Calculated properties

[BEEF-vdW on rescaled rev-vdW-DF2 geometries] Zn in place of one Ti atom 0.2 Å below the Si/Ti-terminated Ti5Si3(0001) surface (remark: the same calculation in rev-vdW-DF2 missed its lab check on pure metals): substitution energy of Zn for Ti relative to bulk Zn and bulk Ti = 0.44 eV, solute segregation energy (zero at the corresponding site 5.1 Å deep, negative where this site is more stable) = -1.31 eV